Q: What does r²SCAN give for O8 Rb1(1 0 0) surface [C2/m] (film thickness 10.5 Å)?
A: The calculated band gap is 0.00 eV.

Task: estimate the r2SCAN-L result for the neutral point defect V_Pb in Pb1 Sr3 Te4 [P4/mmm] (32-atom cell, μi = μi(pure element)) (remark: doubtful: it includes the strain energy of another functional's geometry).
Answer: energy of formation 2.76 eV

Task: estimate the HSE06 result for TaPd2Cu [I4/mmm] (remark: doubtful: it includes the strain energy of another functional's geometry).
Answer: heat of formation -0.41 eV per atom

Task: estimate the HSE06 result for CsKMgPb [P21/m].
Answer: heat of formation -0.17 eV per atom